Calculated properties

Calculations on NbTiMo2Si4 [Pm] with PET-MAD-S 1.6 (machine-learned potential) (remark: doubtful: it relaxed to a cell whose proportions differ from the given one's by over 8%) yield a compression modulus of 189 GPa.
With HSE06, we obtain for Y$_{2}$ScInN$_{4}$ [Cmmm, orthorhombic] (-2.4% (001) biaxial strain) a computed min. direct gap of 1.820 eV.
Calculations on Ga$_{2}$AlAs$_{2}$Sb$_{5}$ [R3m, rhombohedral] with SCAN+rVV10 yield an average volume per atom of 29.6 Å^3/atom.
As measured, unstrained NbRu3 (phase not stated) has a band gap of 0 eV (a metal, no gap). Calculations on L12 NbRu$_{3}$ (+1% [001] uniaxial strain) with SCAN+rVV10 yield a computed E$_{g}$ of 0.00 eV.
Calculations on Cd$_{2}$Mg$_{2}$STe$_{3}$ [Pmm2, orthorhombic] with PBEsol (remark: doubtful) yield an ε$_{∞}$ (isotropic average) of 6.694, an average κ$_{L}$ at 300 K of 3.737 W/(m K), a κ$_{l}$,avg (300 K, no isotope scattering) of 3.799 W/(m K) and a directionally averaged long-wavelength refractive index of 2.587.
With PBEsol, we obtain for Ga4N2PAs [Pm] a computed E$_{g}$ of 0.00 eV.
With PBEsol, we obtain for SrGaAs [P3m1, trigonal] a min. optical phonon freq. at Γ (imag. as negative) of 120.4 cm^-1.
Calculations on Li$_{2}$SnF$_{6}$ [P$\bar{3}$1m, trigonal] with r2SCAN yield an ε$_{s}$ of 6.6.
Calculations on HfRhNiCu [Pmmm] with r2SCAN+rVV10 yield a formation energy from the elements of -0.56 eV/atom.
Calculations on Ga$_{2}$AlSb$_{3}$ [I$\bar{4}$m2, tetragonal] (+2.4% [100] uniaxial strain) with r2SCAN (remark: without LO-TO splitting) yield an ω$_{max}$(Γ) of 327 cm^-1.
With HSE06, we obtain for In$_{5}$AlAs$_{2}$Sb$_{4}$ [P3m1, trigonal] a computed E$_{g}$ of 0.00 eV.
Calculations on Al$_{3}$N$_{2}$As [I$\bar{4}$m2, tetragonal] with SG4 yield a DOS near E$_{F}$ (about ±0.2 eV) of 0.198 states/eV per atom.